First-principles data

TiSiC2 (P63mc) | DFT (PBEsol) | heat of formation: -0.11 eV/atom
ordered Hf0.5Zr0.5O2 (Pc, No. 7) | DFT (PBE) (remark: doubtful: it includes the strain energy of another functional's geometry) | heat of formation: -3.63 eV/atom
Li2HfWO6 (P4/m) | revPBE | heat of formation: -2.48 eV/atom
VMn5Co4 (P4/mmm, No. 123) | DFT (PBEsol) (remark: doubtful) | heat of formation: -0.02 eV/atom
In2VCS (P-6m2, No. 187) | DFT-LDA (remark: doubtful) | heat of formation: 0.20 eV/atom
ZnSnPAs (I212121, No. 24) | PBE+D3 (remark: doubtful: it includes the strain energy of another functional's geometry) | heat of formation: -0.22 eV/atom
MgCdZn2O4 (P3m1), P3m1 order with 30% unlike pairs | SevenNet-0 (machine-learned potential) | heat of formation: -1.63 eV/atom
CdSTe4 (Pmn21, No. 31) | DFT (PBE) | heat of formation: 0.07 eV/atom
La2ScTa (Pmm2, No. 25) | DFT (PBEsol) | heat of formation: 0.46 eV/atom
ordered W0.25Mo0.75S1.5Se0.5 (Pmm2, No. 25) | PBE+D3(BJ) | heat of formation: -0.92 eV/atom
petedunnite (CaZnSi2O6) | SevenNet-l3i5 (machine-learned potential) | heat of formation: -2.61 eV/atom
CuNiO2 (P4/mmm, No. 123) | r2SCAN meta-GGA (remark: doubtful: it includes the strain energy of another functional's geometry) | heat of formation: -0.66 eV/atom